DFT results

Ba3Fe2O5Te (P4/mmm, tetragonal) by DFT-PBEsol => density of states within about 0.4 eV of the Fermi level 0.465 states/eV per atom, spin polarisation near the Fermi level -30.04 %, largest spin moment on one atom 3.347 μB
GeNi2Si (P2_1/m, monoclinic), +2% biaxial (001) strain at constant perpendicular cell length by DFT (r2SCAN) => density of states within about 0.4 eV of the Fermi level 0.272 states/eV per atom
Zr2TaCo3 (Cm), on the lattice of Ti2TaCo3 by DFT (r2SCAN) => density of states within about 0.4 eV of the Fermi level 0.718 states/eV per atom
Ti3AlC2 (P63/mmc) by PBE+SOC => density of states within about 0.4 eV of the Fermi level 0.328 states/eV per atom